compound & case & method & result \\
\hline
HfO$_2$:Sc,H (Pbcn, Sc cation fraction 6.25%, H anion fraction 3.12%) & zero pressure, one Hf$_{30}$Sc$_2$O$_{62}$H$_2$ SQS & r2SCAN+rVV10 & mean Bader charge of Sc 2.12 e; mean Bader charge of Hf 2.73 e; mean Bader charge of O -1.37 e; mean Bader charge of H -0.67 e \\
wz-Al$_{0.75}$Sc$_{0.25}$N with Si and compensating vacancies on 6.25% and 2.08% of the cation lattice sites, respectively & (0001) film, equibiaxial strain +3%, one SQS realization, cell contents Al$_{32}$Sc$_{12}$Si$_3$N$_{48}$ & r2SCAN+rVV10 & mean Bader charge of Sc 1.91 e \\
antipolar orthorhombic (Pbca) HfO2 with Sc on 6.25% of the cation sites and compensating vacancies on 1.56% of the O sites & clamped to the polar phase's (111) plane at -2% biaxial strain, in its own lowest orientation, one quasi-random Hf30Sc2O63 cell & r2SCAN+rVV10 & mean Bader charge of Sc 2.11 e; mean Bader charge of Hf 2.72 e; mean Bader charge of O -1.36 e \\
HfO$_2$ (polar orthorhombic, No. 29) doped with Sc and W on 12.5% and 6.25% of the cation sites respectively & zero pressure, one Hf$_{26}$Sc$_4$W$_2$O$_{64}$ SQS & r2SCAN+rVV10 & mean Bader charge of Sc 2.14 e; mean Bader charge of Hf 2.73 e; mean Bader charge of W 3.13 e; mean Bader charge of O -1.34 e \\